{"formula": "Cu1 S1 Sb1", "sg": "Pnma, no. 62", "case": "Nb_Sb center, 1 in 8", "xc": "AM05", "remark": "doubtful: the moment doesn't fit the electron count, so bands are partly filled on this k-mesh", "cell spin magnetic moment [Bohr magnetons]": 1.426, "highest spin magnetic moment among all atomic sites [Bohr magnetons]": 1.066}
{"formula": "Au5 Ti3", "sg": "P4/mmm, no. 123", "xc": "DFT (r2SCAN)", "D(E) averaged from about 0.2 eV below to about 0.2 eV above EF [states/eV per atom]": 0.594, "spin polarization around the Fermi energy [%]": 23.71, "highest spin magnetic moment among all atomic sites [Bohr magnetons]": 0.786}
{"formula": "Ba4Co3NiGa8", "sg": "Cm", "xc": "hybrid DFT (HSE06)", "remark": "doubtful: it includes the strain energy of another functional's geometry", "mixing energy relative to BaNiGa₂ and BaCoGa₂ in the Cmcm structure [meV atom⁻¹]": -0.269}
{"formula": "Mo1 Nb2 Si8 W1", "sg": "Cmm2, no. 35", "case": "neutral W_Si center (next to 1 Mo, 4 Nb and 5 Si), 36-atom cell, from the pure elements", "xc": "hybrid DFT (HSE06)", "remark": "doubtful: it includes the strain energy of another functional's geometry", "formation energy [eV]": 2.92}